| Crystal | Symmetry | System | Method | Remark | Result |
|---|---|---|---|---|---|
| ZrNb2MoN4 | P3m1 | - | r²SCAN | - | volume 10.8 Å³ per atom |
| Ga2Al2AsSb3 | Cm | - | GGA-PBEsol | - | volume 27.3 Å³ per atom |
| Ru4CoAl5 | P4/mmm | - | GGA-PBEsol | without LO-TO splitting | highest zone-center phonon 386 cm⁻¹ |
| Cd2HgSeTe2 | Cm | Bi substituting for Se, 1 in 6 | LDA | - | computed gap between filled and empty levels 0.000 eV |
| CaZnAsH | R-3m | neutral arsenic antisite on the zinc site (As_Zn), 56-atom supercell | RS-DDH | - | net spin moment of the cell 1 μB; largest spin moment on one atom 0.175 μB |
| LaAgO(100) surface | P4/nmm | film thickness 6.0 Å | HSE | - | computed smallest direct gap 0.271 eV |
| tetradymite-type Sb2SeTe2 | - | gallium dopant on an antimony site (Ga_Sb), substituted fraction x = 1/14 | MS0 | doubtful: it includes the strain energy of another functional's geometry | substitution energy 0.03 eV |
| Ag2ZnF5(001) surface | Cmcm | film thickness 10.6 Å | r²SCAN | - | surface energy 0.21 J/m² |
| TiTaMo2(010) surface | Cmcm | film thickness 8.9 Å | EAM (force field) | - | surface energy 1.89 J/m² |
| RhCu5 | C2/m | - | r²SCAN | - | volume 11.9 Å³ per atom |
| RbVN2 | Fd-3m | - | LDA | - | computed widest gap near the Fermi level 0.498 eV; computed gap between filled and empty levels 0.498 eV |
| UNI | P4/nmm | 2D slab, layer number N = 1 | HISS | - | ionization energy 5.72 eV |
| Pd4Au3Sn2 | C2/m | - | GGA-PBEsol | - | density of states within about 0.2 eV of the Fermi level 0.308 states/eV per atom; shear modulus (Hill average) 37.39 GPa; Young's modulus (Hill average) 104.2 GPa; Poisson's ratio (Hill average) 0.394; longitudinal speed of sound in a polycrystal 3.913 km/s; transverse speed of sound in a polycrystal 1.636 km/s |
| Sr2InGa3O8 | R-3m | - | HSE | - | shear modulus (Hill average) 33.45 GPa; Young's modulus (Hill average) 93.26 GPa; energy of mixing from SrIn2O4 and SrGa2O4 in the Fd-3m structure 6.022 meV/atom; Poisson's ratio (Hill average) 0.394; longitudinal speed of sound in a polycrystal 5.802 km/s; transverse speed of sound in a polycrystal 2.426 km/s |
| Zr6ZnN | P-1 | Hf substituting for Zr (13-fold site), 1 in 18 | GGA-PBEsol | - | density of states within about 0.4 eV of the Fermi level 0.854 states/eV per atom |
| Mg4Zn2CoNiF16 | P-1 | - | SevenNet-0 (machine-learned potential) | - | bulk modulus 85 GPa |